Computed values

DFT (PBEsol) predicts that Ca6Mg2C (Fm-3m) (remark: without LO-TO splitting) has a top zone-centre optical mode of 387 cm-1.
N12 predicts that Ta₅Pt (C2/m) (+1.5% biaxial strain in the (100) plane) has a volume per atom of 17.4 Å3/atom.
DFT (r2SCAN) predicts that Fe₃Pt₃Sb₂As (P6̄) (on the lattice of Fe3Ni3Sb2As) has a density of states within about 0.2 eV of the Fermi energy of 0.477 states/eV per atom, a spin polarization near EF of -23.36 % and a largest single-site spin moment (m_max) of 2.737 Bohr magnetons.
DFT (PBEsol) gives Pt₂B (Pnnm) a lowest zone-centre optic mode frequency (negative when imaginary) of 59.58 cm-1.
In experiments on Bi2Te3 (hexagonal, R-3m), the density is 7.859 g/cm³ (298 K). r2SCAN+D3(BJ) gives Bi₂Te₃ (bismuth telluride) (C2/m) an a-axis length of 7.609 Å, a b lattice parameter of 4.391 Å, a unit cell dimension c of 10.78 Å, a density of 7.599 g/cm^3, an average distance from each atom to its closest neighbor of 3.097 Å and an average distance from Te to its 3 nearest neighbors of 3.124 Å.
DFT (r2SCAN) gives EuAgTeF (P4/nmm) (remark: doubtful) a mh* (harmonic average over directions) of 3.901 m0.
DFT (r2SCAN) predicts that ZrIr₂In (Fm3̄m) has a density of states within about 0.2 eV of the Fermi energy of 0.950 states/eV per atom and an average Fermi velocity of 3.134 10⁵ m/s.
DFT (PBEsol) predicts that Sr2CaPbS4 (P2/m) has an effective mass of electrons of 0.46 m0.
r2SCANh gives TlInBi2S4 (R-3m) (2 + 2 superlattice) a calculated electronic band gap of 0.58 eV.
MEAM (force field) predicts that delta-Pd₂Al₃ (at 1.5 GPa) (remark: without LO-TO splitting) has a top zone-centre optical mode of 329 cm-1.
DD-r2SCANH gives SrCu₂Te₂ (P3̄m1) a calculated electronic band gap of 1.76 eV.
r2SCAN+rVV10 gives ordered Hf₀.₅Ti₀.₅SeTe (P3m1) (-2% biaxial strain in the (0001) plane) an a-axis length of 3.692 Å, a unit cell dimension c of 13.12 Å, a density of 6.856 g/cm^3, an average distance from each atom to its closest neighbor of 2.666 Å, a shortest Te–neighbor distance in the first coordination shell of 2.791 Å and a maximum distance from Te to its first-shell neighbors of 2.862 Å.
hybrid DFT (HSE06) predicts that ordered Mg₀.₇₅Zn₀.₂₅O (P6̄m2) (+0.75% biaxial strain in the (0001) plane) has a calculated electronic band gap of 3.95 eV.
optB88-vdW predicts that CaIn₂Se₄ (I422) has a volume per atom of 28.4 Å3/atom.
DFT (LDA) predicts that ScMnCuPt (F4̄3m) has a formation energy per atom of -0.30 eV atom⁻¹.
When unstrained ZnO (zinc blende, F-43m) is measured, the band gap is 3.27 eV. hybrid DFT (HSE06) predicts that zinc-blende ZnO (-2.4% uniaxial strain along [001]) has a calculated electronic band gap of 2.33 eV.